Formula  Space group  System  Method  E_vac − E_CBM [eV]
AlInAs2(01-18) surface  R3m  top layer As, then InAlAs, from the bulk band edges  r2SCAN+rVV10  4.09